Computed values

Within GGA-PBEsol, the (001) surface of Cr2VAs2I2 (space group C2/m) (6.1 Å film) is found to have a density of states within about 0.2 eV of the Fermi level of 0.441 states/eV per atom, a spin polarisation near the Fermi level of 74.50 % and a largest spin moment on one atom of 2.956 μB.
The neutral O vacancy (next to 2 Hf and 1 V) in orthorhombic VHfO4 (space group Cmmm) (24-atom cell) was studied in GGA-PBEsol (remark: doubtful), where its density of states within about 0.4 eV of the Fermi level equals 0.491 states/eV per atom and its spin polarisation near the Fermi level equals 98.79 %.